Computed values

compound  case  functional  remark  result
amorphous In-Ga-Zn oxide (In:Ga:Zn = 3:2:1)  In atom (bonded to 6 O at 2.14 to 2.34 Å), defect-free, quenched sample 6  HSE06 on r2SCAN geometries  such values missed their lab check, which had only other elements; a learned potential made the glass  quadrupole coupling C_Q of ¹¹⁵In 151 MHz
amorphous indium gallium oxide with an atomic In:Ga ratio of 2:1  In atom (bonded to 5 O; 2.63 Å from the defect) at interstitial H (charge +1; as a hydroxyl; nearest metals Ga at 2.4 Å, In at 2.6 Å, Ga at 2.9 Å, In at 2.9 Å and In at 3.1 Å)  r²SCAN  such values missed their lab check, which had only other elements; a learned potential made the glass  quadrupole coupling C_Q of ¹¹⁵In -201 MHz; field-gradient asymmetry η 0.05
amorphous phase of In-Ga-Zn-O with 10:1:1 cation stoichiometry  In atom (bonded to 6 O at 2.14 to 2.33 Å), defect-free, melt-quenched sample 5  HSE06 on r2SCAN geometries  such values missed their lab check, which had only other elements; a learned potential made the glass  quadrupole coupling C_Q of ¹¹⁵In -146 MHz